First-principles data

We ran r²SCAN+rVV10 on FeNbTe2 (P21/c) (no spin) and found that its theoretical density is 7.45 g/cm³, its cohesive energy of the solid is 4.37 eV atom⁻¹ and its density of states at the Fermi level is 1.112 per eV per atom.
When chalcopyrite CdGeP$_{2}$ (I$\bar{4}$2d, tetragonal) is calculated with TASK, the calculated min. direct gap minus E$_{g}$ (TASK mGGA) is 0.00 eV.
We ran r²SCAN+rVV10 on AgCu$_{8}$Hg$_{4}$Si$_{3}$Te$_{8}$Se$_{8}$ (C2, monoclinic) and found that its volume is 25.0 Å3/atom.
We ran DFT (r2SCAN) on neutral $\mathrm{V_{Cu}}$ in AgCuCdGeSe$_{4}$ (I$\bar{4}$, tetragonal) (Cu-rich conditions) and found that its ΔE$_{f}$ is 0.34 eV.